r2SCAN meta-GGA run on LaLuO3 (space group P3m1) finished: ΔH_f = -3.68 eV atom⁻¹